Calculated properties

Al1 Au1 Zr1 (F-43m) was studied in PET-MAD-S 1.6 (machine-learned potential), where its minimum optical phonon frequency ω_min at the Γ point (imaginary modes negative) equals 178.2 cm-1, its κl,avg (300 K) equals 16.04 W/mK and its isotopically pure lattice thermal conductivity κ_pure at 300 K, averaged over x, y and z equals 16.19 W/mK.

Cd1 Li2 Te4 Th1 (P2/m) was studied in DSH, where its calculated energy band gap equals 1.4 eV.

Au2 Ba1 P2 Sr1 (P-3m1) was studied in vdW-DF2, where its C44 equals 22.51 GPa, its Voigt-Reuss-Hill Poisson ratio ν_VRH equals 0.268, its longitudinal sound velocity vl (polycrystalline) equals 3.539 km/s, its polycrystalline transverse sound velocity equals 1.993 km/s and its θD from the mean sound velocity equals 219.7 K.

Within DFT (PBEsol), MoNiAl2 (Fm-3m) (+3% biaxial strain in the (001) plane) is found to have a V/N of 14 A^3/atom.

Within hybrid DFT (HSE06), Cd2SnGeAs4 (I-4) is found to have a calculated lowest direct bandgap of 0.372 eV.

Within DFT (PBEsol), Ag1 I6 La1 Rb2 (P-3m1) is found to have an electron effective mass of 0.61 m0.

Within DFT (r2SCAN), La1 Pt1 Sb1 (I4_1md) is found to have a DOS near EF (about ±0.2 eV) of 0.480 states/eV per atom, an unscreened plasma energy averaged over polarisation directions of 2.386 eV, a Drude ħω_p (ab-plane component) of 2.655 eV, a c-axis Drude plasma frequency of 1.728 eV, a mean ρ0 × λ over crystal directions of 31.95 10⁻¹⁶ Ω m² and a product of resistivity and electron mean free path in the ab plane of 25.52 10⁻¹⁶ Ω m².

Au1 Sn2 (Pnnm) was studied in LDA (VWN), where its DOS near EF (about ±0.2 eV) equals 0.384 states/eV per atom.

Within DFT (r2SCAN), Mo3Al5 (Cmmm) (on the lattice of Ta3Al5) is found to have a mean nearest-neighbor separation of 2.722 Å and a ⟨dNN⟩ (Mo site, 12-fold coordination) of 2.854 Å.

Cu3 Ir1 Mg6 Rh2 (C2/m) (under 3 GPa) was studied in r²SCAN+SOC, where its V/N equals 14 A^3/atom.

Within hybrid DFT (HSE06), BaIrGe (P4/nmm) (-1.5% biaxial strain in the (001) plane) is found to have a minimum optical phonon frequency ω_min at the Γ point (imaginary modes negative) of 64.87 cm-1.

full-Heusler MnCo2Al (under biaxial strain of -0.8% in the (001) plane) was studied in hybrid DFT (HSE06) (remark: doubtful), where its V/N equals 13 A^3/atom.